Within SCAN, Cd2ZnS2Se (010) (No. 44) (slab thickness = 18.2 Å) is found to have an E_vac − E_VBM of 5.98 eV. LiNbO3-type LiTaO3 (11-20) (slab thickness = 10.3 Å) was studied in HSE06@PBE, where its E_vac − E_VBM equals 7.97 eV. Within r2SCAN, a sheet of SnGeSb4Se8 (remark: doubtful) is found to have an E_vac − E_VBM of 5.59 eV. Within HSE06@PBE, Ga2Te3 (010) (No. 9) (slab thickness = 19.3 Å) is found to have an E_vac − E_VBM of 5.28 eV. CdZn2S3 (100) (No. 119) (slab thickness = 7.9 Å) was studied in HSE06@PBE, where its E_vac − E_VBM equals 6.71 eV. A 2D form of ordered Hf0.5Zr0.5S2 (No. 10) (3-layer) was studied in HSE06@PBE, where its E_vac − E_VBM equals 6.87 eV. Within HSE06@PBE, a 2D form of ordered Sn0.5Ge0.5Se (No. 11) (2-layer) is found to have an E_vac − E_VBM of 4.93 eV. A 2D form of ordered Sn0.5Ge0.5F2 (No. 4) (2-layer) was studied in HSEsol, where its E_vac − E_VBM equals 7.17 eV. Within HSE06@PBE, a 2D form of LiBiBr4 (No. 12) (1-layer slab) is found to have an E_vac − E_VBM of 7.54 eV. Within PBEsol, the (010) surface of Sc2AlInN4 (Cm) (7.8 Å film) is found to have an E_vac − E_VBM of 4.06 eV. A 2D form of MoSeTe (No. 186) (1-layer slab) was studied in rev-vdW-DF2 (remark: doubtful), where its E_vac − E_VBM equals 4.99 eV. Within PBEsol, ordered Cd0.2Zn0.8Te (100) (No. 119) (slab thickness = 6.6 Å) is found to have an E_vac − E_VBM of 5.23 eV.